Computed values

rev-vdW-DF2 run on CH2CHCH2 adsorbed on Ni-terminated δ-Ni2Si(100) (axes b < a < c) precovered with 5.7 SiCl per nm², 1.05 nm² cell (remark: this method missed its lab check on clean surfaces; the layer rearranges into a higher form than its reference, and a lower one may exist) finished: formation energy w.r.t. CH4(g) + H2(g) = 2.42 eV, adsorption energy penalty vs. the clean surface (positive = weaker binding) = 0.47 eV
ωB97M-V/SMD//B3LYP-D4 with 12 explicit outer waters run on [CuF3(H2O)3](aq) + e⁻ ⇌ [CuF3(H2O)3]⁻(aq) (remark: the method's mean absolute error on like measurements is 0.19 V) finished: standard reduction potential on the SHE scale = 2.84 V
r2SCAN run on wurtzite beryllium monoxide (P63mc), hydrogen–hydrogen defect pair (H(i)–H(i)), charge 0, C3v symmetry, local vibrational mode: the 3rd highest of 3, mainly a rattling of the whole H2 molecule finished: harmonic vibrational wavenumber = 1199 1/cm
ωB97M-V/SMD//B3LYP-D4 run on cleavage of the Si–O bond by aqueous OH⁻ in the SiF3-OSiH3 cluster model of SiO2, 4 additional explicit water molecules, 1 M etchant, associative mechanism (remark: this method missed its lab check; the change with temperature is unreliable) finished: Gibbs free energy of activation ΔG‡ at 80 °C for the greatest climb from the reactants or any previously reached minimum = 68.0 kJ mol⁻¹, log10(k_Eyring/s⁻¹) per bond at 80 °C with 1 mol/L etchant = 2.8
r2SCAN+rVV10 run on a parallel bilayer of MgCl2 on PtSe2 in AbC BcA stacking, sites lettered from the bottom, anions in capitals, strained to a common lattice (remark: not checked against measurements) finished: relative energy with respect to AbC AbC stacking = -3.77 meV per unit cell, interlayer spacing d (between the facing atomic planes) = 3.213 Å, potential step (top vacuum minus bottom vacuum) = 132.8 mV, interlayer shear phonon frequency with the layers treated as rigid = 17.6 1/cm, interlayer breathing mode of rigid layers = 34.6 1/cm, electron transfer from the bottom layer to the top layer = -3.38 ×10¹² cm⁻²
r2SCAN on HSE06 geometries run on θ-Al2O3 (C2/m), Ga on Al's site next to a vacancy of O, charge -1, spin 1/2, on the Al site with 4 O at a mean 1.77 Å and the O site with 3 Al at a mean 1.79 Å, about C1 symmetry, nucleus: Ga with 3 O at 1.91 to 1.99 Å and 1 Al at 2.42 Å, part of the defect, 3.11 Å from the atom with the most spin (remark: the isotropic part lacks core polarization; in a test radical the isotropic part was over 25% off the all-electron value) finished: isotropic hyperfine parameter a(⁶⁹Ga) = 1951 MHz, axial hyperfine coupling constant b of ⁶⁹Ga (with A∥ = a + 2b) = 41.1 MHz
r2SCAN+rVV10 run on Pt(001)/P4mm-PbZr0.5Ti0.5O3(001)/Pt(001) junction in short circuit, 16 cation planes thick, ending in (Zr,Ti)O2 below and PbO above, ordered alloy, fcc Pt strained to fit the film, abrupt single-domain model, polarized toward the top interface, at the interface that the polarization points away from (remark: not checked against measurements) finished: areal number density of film O to electrode Pt contacts = 12.6 per nm², minimum distance between O in the film and Pt in the electrode = 2.07 Å, avg. contact length, film O to electrode Pt = 2.08 Å, areal number density of film Zr to electrode Pt contacts = 12.6 per nm², minimum distance between Zr in the film and Pt in the electrode = 3.04 Å, avg. contact length, film Zr to electrode Pt = 3.06 Å
r2SCAN on r2SCAN+rVV10 geometries run on bare Mo(110), C atom (in C8H20N2Si; bonded to 2 H, N and C; C-N 1.46 Å, C-C 1.52 Å; one of 2 alike) of reacted SiH2(NEt2)2 (split into C8H21N2Si (on Mo) and H (on Mo)), coverage 0.65 per nm² (remark: other products may be lower) finished: atoms-in-molecules (AIM) charge on C in the ground state = 0.44 e, Bader charge of C with the core hole (hole charge included) = -0.73 e, screening electrons gained by the adsorbate with the core hole (Bader count, which overstates charge transfer) = 0.46, max–min spread in initial-state C 1s chemical shifts among like atoms = 0.26 eV